Computed values

PBEsol+DMFT gives Mn4 V1 Zr1 (F4̄3m, no. 216) a max. long-lived d moment (PM state) of 1.124 μ_B and a largest instantaneous d-shell magnetic moment of 2.361 μ_B.
PBEsol+DMFT gives the (112̄0) surface plane of C1 Cr1 N1 Zr1 (R3m, no. 160) (4.7-Å-thick slab) (remark: not the ground state) a max. long-lived d moment (PM state) of 2.003 μ_B and a largest instantaneous d-shell magnetic moment of 2.577 μ_B.
PBEsol+DMFT gives Y6MnAs2 (P31m) a max. long-lived d moment (PM state) of 0.882 μ_B and a largest instantaneous d-shell magnetic moment of 2.369 μ_B.
PBEsol+DMFT gives Fe1 P2 Ru1 (C2, no. 5) a max. long-lived d moment (PM state) of 0.310 μ_B, a largest instantaneous d-shell magnetic moment of 1.733 μ_B and a ratio of the quasiparticle effective mass to the band mass of 1.389.
PBEsol+DMFT gives Cs2 F4 V1 (I4/mmm, no. 139) (remark: not the ground state) a max. long-lived d moment (PM state) of 2.968 μ_B and a largest instantaneous d-shell magnetic moment of 3.002 μ_B.
PBEsol+DMFT gives Al1 Fe1 Ir1 Nb1 (F4̄3m, no. 216) a max. long-lived d moment (PM state) of 1.226 μ_B, a largest instantaneous d-shell magnetic moment of 1.982 μ_B and a ratio of the quasiparticle effective mass to the band mass of 3.050.
PBEsol+DMFT gives cubic BaFeO₃ (Pm3̄m, no. 221) a max. long-lived d moment (PM state) of 3.756 μ_B and a largest instantaneous d-shell magnetic moment of 3.919 μ_B.
PBEsol+DMFT predicts that the (101̄0) surface plane of Co1 Se2 Ti6 (P6̄2m, no. 189) (5.9-Å-thick slab) has a max. long-lived d moment (PM state) of 0.468 μ_B, a largest instantaneous d-shell magnetic moment of 1.715 μ_B and a ratio of the quasiparticle effective mass to the band mass of 1.394.
PBEsol+DMFT predicts that Cr2 Hf2 N5 Ti1 (Imm2, no. 44) has a max. long-lived d moment (PM state) of 2.546 μ_B and a largest instantaneous d-shell magnetic moment of 2.885 μ_B.
PBEsol+DMFT predicts that a magnesium-on-titanium substitution in Ti₂GaC MAX phase (P6₃/mmc, no. 194) (1/16 substitution) has a max. long-lived d moment (PM state) of 0.082 μ_B and a largest instantaneous d-shell magnetic moment of 1.552 μ_B.
PBEsol+DMFT predicts that La2Rh3NiAs4 (P-4m2) has a max. long-lived d moment (PM state) of 0.147 μ_B and a largest instantaneous d-shell magnetic moment of 1.187 μ_B.
PBEsol+DMFT predicts that the (100) surface plane of Br6 Li2 Mn1 Tl1 (P1̄, no. 2) (5.2-Å-thick slab) has a max. long-lived d moment (PM state) of 4.200 μ_B and a largest instantaneous d-shell magnetic moment of 4.285 μ_B.